| Crystal | Symmetry | Case | Method | Result |
|---|---|---|---|---|
| AgP15 | No. 2 | evaluated at temperature T = 600 K | r²SCAN+rVV10 | cubic forces at classical thermal displacements percent of harmonic 21; four phonon percent of heat carrying phonons scattering 13; tunnelling percent of conductivity 17 |
| Cu2ZnSiTeSe3 | Cm | at 600 K | r2SCAN | cubic forces at classical thermal displacements percent of harmonic 30; four phonon percent of heat carrying phonons scattering 21; tunnelling percent of conductivity 7 |
| PtSe2 (platinum diselenide) | No. 166 | evaluated at temperature T = 600 K | r²SCAN+rVV10 | cubic forces at classical thermal displacements percent of harmonic 21; four phonon percent of heat carrying phonons scattering 13; tunnelling percent of conductivity 0.00 |
| α-P3N5 | C2/c | at 300 K | r2SCAN | cubic forces at classical thermal displacements percent of harmonic 11; four phonon percent of heat carrying phonons scattering 26; tunnelling percent of conductivity 6 |
| HgCd5O6 | C2/m | at 300 K | r2SCAN | cubic forces at classical thermal displacements percent of harmonic 23; four phonon percent of heat carrying phonons scattering 11 |
| stannite-type GaZn2CuSe4 | - | evaluated at temperature T = 600 K | r2SCAN | cubic forces at classical thermal displacements percent of harmonic 29; four phonon percent of heat carrying phonons scattering 23; tunnelling percent of conductivity 5 |
| Mg5CuO6 | No. 12 | evaluated at temperature T = 300 K | r2SCAN | cubic forces at classical thermal displacements percent of harmonic 14; four phonon percent of heat carrying phonons scattering 7 |
| Bi2Sb2S3 | No. 166 | evaluated at temperature T = 300 K | r²SCAN+rVV10 | cubic forces at classical thermal displacements percent of harmonic 20; four phonon percent of heat carrying phonons scattering 14; tunnelling percent of conductivity 8 |